| Compound | Space group | Case | Theory | Remark | Result |
|---|---|---|---|---|---|
| rutile TiO2 | P42/mnm | Ni on Ti's site, charge -1, spin 1/2, about C2h symmetry, nucleus: Ni with 6 O at 1.91 to 2.05 Å, part of the defect and with the most spin | DFT-HSE06 | not checked against measurements | C_Q(⁶¹Ni) -38.1 MHz; asymmetry parameter of the electric-field-gradient (EFG) tensor 0.18 |
| silicon-I | - | interstitial Ni atom adjacent to a substitutional Se atom, charge +1, spin 1/2, about Cs symmetry, nucleus: Ni with 5 Si at 2.31 to 2.41 Å and 1 Se at 2.43 Å, part of the defect, 4.6 Å from the atom with the most spin | PBEsol on HSE06 geometries | not checked against measurements; probably depends on the cell's size | C_Q(⁶¹Ni) -4.55 MHz |
| BN | F-43m | Ni on B's site, charge -1, spin 1, about Cs symmetry, nucleus: Ni with 4 N at 1.81 to 1.82 Å, part of the defect and with the most spin | DFT-HSE06 | not checked against measurements | C_Q(⁶¹Ni) -61.5 MHz; asymmetry parameter of the electric-field-gradient (EFG) tensor 0.33 |